[HSE06] α-quartz GeO2 (#152), (0001) surface plane, slab thickness = 9.4 Å: computed lowest direct bandgap = 4.788 eV; vs measured: bulk GeO2 (hexagonal, quartz type, P3121): band gap 6.6 eV